Simulation summary

CdAs₂ (space group I4₁22), uniaxial strain ∥ [110]: -2.25% by r2SCAN -> cell volume per atom 25 Å^3/atom
Ti₂TaS₅Se (space group P3m1), P = 3 GPa by rVV10 -> cell volume per atom 19 Å^3/atom
Ag₂ZnPbTe₄ (space group I-42m), P = 3 GPa by r2SCAN -> cell volume per atom 31 Å^3/atom
Nb₂CSi (space group Pmn2₁) by PET-OMat-S (machine-learned potential) -> cell volume per atom 14 Å^3/atom